Calculated properties

| Compound | Case | Functional | Shortest adsorbate-to-substrate H–Ir bond distance [angstrom] |
|---|---|---|---|
| H(ads) on Ir(111) predosed with F to 11.6 atoms per nm² | 1.03 nm² surface supercell | rev-vdW-DF2 | 1.60 |